DFT results

Q: What does DFT (r2SCAN) give for an O atom (bonded to 2 In and 1 Ga; 2.95 Å from the defect) at an O vacancy holding two H (charge +2; as one H on metal and a hydroxyl; the missing O was bonded to 2 In and 2 Zn; nearest metals In at 2.0 Å, In at 2.2 Å, Zn at 2.2 Å, Zn at 2.3 Å and Ga at 3.4 Å) in amorphous InGaZnO4 of low density (5.24 g/cm³) (remark: not checked against measurements; a learned potential made the glass; without the cell's charged background, about 0.2 eV higher per unit of positive charge; with the core hole its sign may differ)?
A: The initial-state ΔBE(O 1s) vs. the O mean in the defect-free film is 0.45 eV and the O 1s BE shift (initial state only, same atom, defective minus pristine) is 0.10 eV.

Task: estimate the DFT (r2SCAN) result for an O atom (bonded to 3 In and 1 Zn; 2.69 Å from the defect) at interstitial H (charge -1; as H on metal; nearest metals Zn at 1.7 Å, Zn at 1.7 Å, In at 2.5 Å, Ga at 3.0 Å and Zn at 3.2 Å) in In-Ga-Zn oxide (amorphous, 2:1:1 metal atomic ratio) (remark: not checked against measurements; a learned potential made the glass; usually not the lowest form at this charge; without the cell's charged background, about 0.2 eV higher per unit of positive charge; with the core hole its sign may differ).
Answer: initial-state ΔBE(O 1s) vs. the O mean in the defect-free film -0.17 eV and O 1s BE shift (initial state only, same atom, defective minus pristine) -0.19 eV